DFT results

Formula & Space group & Functional & Result \\
\hline
trigonal Cs2LiGaF6 & P-3m1, No. 164 & r2SCAN & root-mean-square displacement of fluorine along the c axis at 298 K 0.135 Å; √⟨u_⊥c²⟩ of F at 298 K 0.141 Å \\
tetragonal LiGa(SeO3)2 & I-42d, No. 122 & r2SCAN & root-mean-square displacement of lithium along the c axis at 298 K 0.120 Å; √⟨u_⊥c²⟩ of Li at 298 K 0.171 Å; root-mean-square displacement of gallium along the c axis at 298 K 0.077 Å; √⟨u_⊥c²⟩ of Ga at 298 K 0.083 Å; root-mean-square displacement of selenium along the c axis at 298 K 0.086 Å; √⟨u_⊥c²⟩ of Se at 298 K 0.087 Å \\